Calculated properties

Q: What does DD-r²SCAN give for a defect pair of sulfur substituting for oxygen and tantalum substituting for hafnium in monoclinic hafnium dioxide (in its lowest form at each charge) (remark: the supercell may bias an open shell's anisotropy; not checked against measurements)?
A: The lowest principal value of the elastic dipole (positive if it expands the crystal) (charge -1, Fermi level at the valence band top) is -1.7 eV, the middle principal value of the elastic dipole (positive if it expands the crystal) (charge -1, Fermi level at the valence band top) is 9.3 eV and the highest principal value of the elastic dipole (positive if it expands the crystal) (charge -1, Fermi level at the valence band top) is 21.7 eV.

Task: estimate the HSE06 ΔSCF on r²SCAN+rVV10 geometries result for an F atom (bonded to Si of the surface) of adsorbed atomic F on amorphous SiO2 bearing 4.1 OH groups per square nanometer (coverage 0.69 per nm²) (remark: not checked against measurements; one small patch, and a learned potential made the glass; the surface is metastable, as it has a lower form; a bond of the surface opens).
Answer: core-level F 1s binding-energy shift (relative to F bonded to H in gaseous HF) -1.34 eV